Calculated properties

Within MS0, tetragonal Ir$_5$W$_4$Ta (space group P4/mmm) is found to have a DOS within ~0.4 eV of E$_F$ of 0.510 states/eV per atom.
Within mBEEF, a neutral Si vacancy (6-fold site) in MgScPt4Si2 (space group Amm2) (24-atom cell) is found to have a DOS within ~0.4 eV of E$_F$ of 0.379 states/eV per atom.
Within PET-OMat-S+D3(BJ) (machine-learned potential), Rh replacing Al (Rh$_\text{Al}$) in delafossite copper aluminum oxide (space group R$\bar{3}$m) (1 out of 7) is found to have a substitutional energy of 6.03 eV.
Within r²SCAN+SOC, trigonal Nb$_2$HfC$_3$ (space group P$\bar{3}$m1) is found to have a DOS within ~0.4 eV of E$_F$ of 0.289 states/eV per atom.
HgZn2S2Se (space group R3m) was studied in DFT-PBEsol, where its incompressibility equals 65 GPa.
AuCu2SbS4 (space group Fmm2) was studied in DFT (r2SCAN), where its DOS within ~0.4 eV of E$_F$ equals 0.210 states/eV per atom.
Cu substituting for Mg in MgTa2O6 (space group P42/mnm) (1 in 4) was studied in SevenNet-l3i5 (machine-learned potential), where its substitutional energy equals 5.17 eV.
K2HfH2F4 (space group Amm2) was studied in DFT-PBEsol (remark: doubtful: the cell and its end members may not have kept one structure), where its K$_2$HfH$_6$–K$_2$HfF$_6$ mixing energy (P$\bar{6}$2m endmembers as reference) equals 6.791 meV atom⁻¹.
Within HSEsol+SOC, monoclinic TiGeTe$_6$ (space group C2/m) is found to have a theoretical minimum direct energy gap of 0.591 eV.
The (001) surface of Ba2Sr8Mg (space group C2/m) (8.7 Å film) was studied in GAM, where its work function equals 2.68 eV.
Within PET-OMat-S (machine-learned potential), monoclinic AlPd$_5$CuLa$_2$ (space group Cm) (remark: doubtful: the cell and its end members may not have kept one structure) is found to have a La$_2$Pd$_6$Al–La$_2$Cu$_6$Al mixing energy (P$\bar{3}$m1 endmembers as reference) of 1.182 meV atom⁻¹.
Within rev-vdW-DF2, O replacing P (O$_\text{P}$) (next to 1 Al and 3 In) in monoclinic Al$_2$In$_3$NP$_4$ (space group Cm) (1 out of 12) is found to have a theoretical energy gap between occupied and unoccupied states of 0.000 eV.
The (10$\bar{1}$1) surface of AlB2-type hafnium diboride (14.9 Å thick) was studied in PET-OMat-S (machine-learned potential), where its surface energy σ equals 2.73 J/m².
Neutral antisite Mg on the La sublattice (Mg$_\text{La}$) in tetragonal Sn$_6$LaMg (space group P4/mmm) (relative to the pure elements, supercell of 32 atoms) was studied in r²SCAN+D3(BJ) (remark: doubtful: it includes the strain energy of another functional's geometry), where its E$_{form}$ equals 3.25 eV.
Within EAM (force field), trigonal AgPt$_2$Mg$_6$ (space group P$\bar{3}$m1) is found to have an average volume per atom of 19.5 Å^3/atom.
Se substituting for O (site 2 of 3) in Sr2SnO4 (space group P42/ncm) (1 in 16) was studied in DFT-PBEsol, where its substitutional energy equals 4.71 eV.